DFT results

Crystal	Space group	Functional	Remark	Formation energy [eV/atom]
La-Al-Sn compound LaAlSn	P6̄m2, #187	DFT-LDA	-	-0.62
thallium copper silver sulfide Tl₄Cu₃AgS₄	I4̄2m, #121	SCAN+rVV10	doubtful: it includes the strain energy of another functional's geometry	-0.29
Nb-W compound NbW₂	Cmme, #67	HSE06 hybrid DFT	doubtful: it includes the strain energy of another functional's geometry	-0.03
Cs2 O8 Pb1 Se2	R3̄m, #166	WC	doubtful: it includes the strain energy of another functional's geometry	-1.21